[r2SCAN+rVV10//rev-vdW-DF2] reaction Mo((CH3)3CNH2)((CH3)3CN)(NH)* → Mo((CH3)3CN)(NH)* + (CH3)3CNH2* on Mo/N-terminated β-Mo2N(001) (remark: the same calculation in rev-vdW-DF2 missed its lab check): energy barrier for the surface reaction from the adsorbed initial state = 0.62 eV
[r2SCAN+rVV10] a-SiO2 with OH coverage of 4.1 nm⁻², N atom (in C6H16N2Zr; bonded to 2 C and Zr; one of 2 alike) of the adsorbed product of the step O-H* + O-Zr(NEtMe)3* → (O)2Zr(NEtMe)2* + HNEtMe (earlier: Zr(NEtMe)4 binds at O-H and loses NEtMe as HNEtMe), coverage 0.69 per nm² (remark: one small patch, and a learned potential made the glass; the surface is metastable, as it has a lower form; the product may have lower forms): smallest bonded N–C distance = 1.44 Å, length of the longest nitrogen–carbon bond = 1.46 Å, interatomic distance between bonded N and Zr atoms = 2.00 Å, height z (z = 0 at the top heavy atom of the adsorbate-free surface) = 2.0 Å
[harmonic transition-state theory on RPBE//rev-vdW-DF2] O2(ad) → 2 O(ad) on Rh(211) (EtCp precoverage: 1.7 nm⁻²), 1.78 nm² cell: log10 kb (s⁻¹ per site, unit coverages) at 300 °C = -11.3
[r²SCAN] GaAl3P4 (space group P-43m), Na on Ga's site, an ordered alloy: Bader charge on Na for defect charge state q = +1 = 0.79 e, Bader charge on Na for defect charge state q = 0 = 0.79 e, Bader charge on Na for defect charge state q = -2 = 0.79 e
[PBEsol] In solute at the Σ13 (510)/[001] symmetrical tilt grain boundary of bcc Mo, one solute atom per 0.76 nm² (remark: the same calculation in r2SCAN missed its lab check): lowest segregation energy, referenced to a substitutional site in bulk Mo (negative values favour segregation) = -1.27 eV
[ωB97M-V//r2SCAN+rVV10] adsorbate-free MgO(100), reaction Mg* + 2 HCl(g) + 2 N2H4(g) → Mg vacancy holding 2 H + MgCl2(N2H4)2(g) at a top Mg atom (originally bonded to 5 O), 1.41 nm² cell (remark: not checked against measurements): overall reaction energy, normalised to the number of atoms removed = -1.59 eV
[r²SCAN] amorphous In-Ga oxide (In:Ga = 1:2), In atom (bonded to 5 O; 3.82 Å from the defect) at an O vacancy holding one H (charge +1; as H on metal; the missing O was bonded to 2 In and 1 Ga; nearest metals Ga at 1.7 Å, In at 2.1 Å, In at 2.3 Å, Ga at 3.4 Å and Ga at 3.5 Å) (remark: such values missed their lab check, which had only other elements; a learned potential made the glass): indium-115 quadrupolar coupling C_Q = 150 MHz, asymmetry parameter of the nuclear quadrupole interaction = 0.86
[r2SCAN+rVV10 on rescaled r2SCAN geometries] Ni2Al3 (space group P-3m1), interstitial P, most stable site, P taken from P2 gas (remark: not checked against measurements): heat of solution without zero-point correction = -0.34 eV, solution energy with zero-point vibrational energy (ZPVE) evaluated at the r2SCAN level = -0.31 eV
[harmonic transition-state theory on r2SCAN+rVV10//rev-vdW-DF2] Mo(PF3)6* → Mo(PF3)5* + PF3* on hex. MoSi2(10-11) (Si-term.) (remark: the same calculation in rev-vdW-DF2 missed its lab check on barriers): log10 of the reaction probability per gas-surface collision at 300 °C = -12.2
[RPBE//r2SCAN+rVV10] (2×1)-reconstructed Si(100) surface with each dimer atom capped by a single Br, etch step (*Si)2(*SiBr)SiBr + H2O(g) → (*Si)2(*SiBr)Si(OH) + HBr(g) (H2O replacing Br), 1.18 nm² cell (remark: r2SCAN+rVV10 missed its lab check on barriers; a higher saddle may lie on the way; the saddle covers only a later part of the step; the saddle covers only part of the step; the saddle may be that of another motion): backward activation energy Ea,b (adsorbed products as reference) = 1.19 eV
[harmonic transition-state theory on optB88-vdW//rev-vdW-DF2] reaction Co(acac)3* → Co(CH3C(O)CHC(CH2)O)(acac)2* + H* on Si-terminated CoSi2(111) precovered with 6.1 Co per nm², 1.49 nm² cell, acac: acetylacetonate (remark: the same calculation in rev-vdW-DF2 missed its lab check on clean surfaces' barriers; the barrier may be too high, as the path starts above the reactants' lowest state; may be too fast, as any rise to the separated fragments isn't counted): log10(k1/s⁻¹), forward step, T = 200 °C = 6.2, log10(k1/s⁻¹), forward step, T = 300 °C = 7.3, log10(k1/s⁻¹), forward step, T = 400 °C = 8.1, log10 of the reaction probability per gas-surface collision at 300 °C = 0.0
[ωB97M-V/C-PCM//B3LYP-D4] Hf–O bond cleavage in Hf(OH)3-OHf(OH)3 (a cluster model of HfO2) by OH⁻ in aqueous solution, 6 further explicit waters, etchant at 1 mol/L, hydrolysis (remark: this method missed its lab check; the metal has fewer neighbors than in many solids, so may react far more easily than its film; the metal may hold too few waters; ωB97M-V's barriers on metals are below measured ones; forms with a further bridge, which can be much lower, were left out): free energy of activation ΔG_act (25 °C, max. rise from reactants or any prior minimum) = 42.0 kJ/mol, log10 of the per-bond transition state theory rate in s⁻¹ at 25 °C in 1 M etchant = 5.4
[harmonic transition-state theory on r2SCAN+rVV10//rev-vdW-DF2] Ti(CH3)Cl3 + Si → Ti(CH3)Cl2 + SiCl (all species adsorbed on Si/Ti-terminated Ti5Si3(0001)) (remark: the same calculation in rev-vdW-DF2 missed its lab check on barriers; run without spin, with rev-vdW-DF2's change with spin added; the program warned about an electronic state; the barrier may be too low, as DFT didn't follow the whole path): 200 °C forward rate constant per site at unit coverages, log10(k/s⁻¹) = 3.0, 300 °C forward rate constant per site at unit coverages, log10(k/s⁻¹) = 4.7, 400 °C forward rate constant per site at unit coverages, log10(k/s⁻¹) = 5.9, log10 kb (s⁻¹ per site, unit coverages) at 300 °C = 0.2
[r²SCAN] KTaO3 (space group Pm-3m), cubic perovskite structure, in tension along [111], other stresses relaxed (remark: run without spin, though a magnetic state lies lower at the highest stress; past the first instability in r2SCAN): effective elastic modulus of the slowest sound wave at tensile strain ε = 42.5% = -6.1 GPa
[transition-state theory with Eckart tunneling on r2SCAN-D4//ωB97X-D3(BJ)] gas-phase Sc(N(CH3)2)3 + OH -> Sc(CH3NCH2)(N(CH3)2)2 + H2O (remark: not checked against measurements; in ωB97M-V at 300 °C it's limited by collisions, so only an upper bound; overstated, as the saddle lies below the reactants; the pair may be trapped as a complex): log10 of the high-pressure-limit rate constant (cm³ molecule⁻¹ s⁻¹) at 100 °C = -9.3, log10 of the high-pressure-limit rate constant (cm³ molecule⁻¹ s⁻¹) at 200 °C = -9.2, log10 of the high-pressure-limit rate constant (cm³ molecule⁻¹ s⁻¹) at 300 °C = -9.2, log10 of the high-pressure-limit rate constant (cm³ molecule⁻¹ s⁻¹) at 400 °C = -9.1
[HSE06 on r2SCAN geometries] amorphous In-Ga-Zn oxide (In:Ga:Zn = 1:4:1), H atom (neighbours Ga at 1.54 Å (which has 3 O); nearest O at 2.52 and 2.63 Å) at an O vacancy with one H 4.3 Å away (charge 0; as H on metal; the missing O was bonded to 3 Ga; the metals nearest to the vacant site are Ga at 1.7 Å, Zn at 2.0 Å, In at 2.1 Å, Ga at 3.1 Å and Zn at 3.4 Å) (remark: a learned potential made the glass; this form is never the stable one in HSE06): atomic s spin population ρs in the PAW sphere = 0.001 electrons
[RPBE] molybdenum atom replacing ruthenium at the Σ3 [1-10](111) symmetric tilt grain boundary in RuAl of CsCl type, one solute atom per 0.62 nm² (remark: not checked against measurements; may depend strongly on the coverage; the fracture surfaces are metastable): Rice-Wang ΔW_sep per solute, most favorable free-surface site on either side of the fracture (< 0 embrittling) = -1.34 eV
[r2SCAN ΔSCF on r2SCAN+rVV10 geometries] (2×1)-reconstructed Si0.5Ge0.5(100) with each dimer atom capped by a single Cl, O atom (bonded to O, and to Si of the surface; O-O 1.51 Å, O-surface Si 1.66 Å) of intact adsorbed O2, coverage 0.82 per nm² (remark: one random arrangement of the alloy; at best metastable, as a reacted form is lower; a bond of the surface opens; less sure, as electrons probably drifted into a level that the hole pulls down): O 1s binding energy (referenced to the vacuum level of the adsorbate-free surface, calibrated to one measured line) = 537.62 eV
[DD-PBE0 on HSE06 geometries] wurtzite AlN (space group P63mc), O on N's site next to Si on Al's site, charge -1, spin 1/2, about Cs symmetry, nucleus: O with 3 Al at 1.75 to 1.82 Å, part of the defect, 2.73 Å from the atom with the most spin: Fermi contact hyperfine coupling a_iso of ¹⁷O = 6.63 MHz, anisotropic ¹⁷O hyperfine coupling constant b (A∥ = a + 2b) = -3.90 MHz, e²qQ/h for ¹⁷O = 3.76 MHz, net spin within the atom's Voronoi cell = 0.021 electrons
[optB88-vdW//rev-vdW-DF2] Hf(cyclo[CCHCHCHCH])Cl adsorbed on Hf/N-terminated HfN(100) (remark: the same calculation in rev-vdW-DF2 missed its lab check): formation energy ΔEf with respect to solid hafnium and gaseous CH4, HCl and H2 = 1.81 eV
[HSE06 band edges on the r2SCAN+rVV10 line-up] polar Pca2_1 ZrO2(111) slab between the (0001) faces of two ruthenium electrodes shorted together, 8 cation planes thick, hcp Ru strained to fit the film, abrupt single-domain model, polarization counted from cubic fluorite (remark: this method missed its lab check): electron injection barrier at the electrode from which the polarization points away = 2.04 eV, electron SBH at the interface on the head side of the polarization vector = 2.30 eV, hole SBH at the interface on the tail side of the polarization vector = 3.48 eV, depth of the valence-band maximum below the electrode Fermi level (P toward the interface) = 3.22 eV
[HISS] interfacial N dangling bond backed by two Ga and one Al, with H added, in Si3N4 on the polar faces of Al0.25Ga0.75N, 1.1 Å into the Al0.25Ga0.75N from interface 2, the N face, (000-1), of Al0.25Ga0.75N against Si3N4 (remark: one site in one model; a lower structure may be missing; not checked against measurements): ΔE_rxn for passivation at EF = (EC + EV)/2 of Al0.25Ga0.75N (molecular H2 reservoir, negative = exothermic) = -2.38 eV
[RPBE on rescaled PBEsol geometries] Pt (space group Fm-3m), free-standing 0.68 nm thick (111) film, 3 atomic layers, with 7.5 O atoms/nm² adsorbed in an ordered layer on the top face: Fermi-level DOS normalized per conductor atom = 1.39 states/(eV atom)
[r2SCAN+rVV10] Au(111) + 3.4 O/nm² (adsorbed on the bare surface), reaction 1/2 O2(g) → O(surface), 0.87 nm² cell (remark: this method missed its lab check; a rebuilt layer, which a real surface needn't reach): mean reaction energy between zero coverage and this coverage = -0.13 eV, average reaction energy from 1.1 per nm² to this coverage = -0.10 eV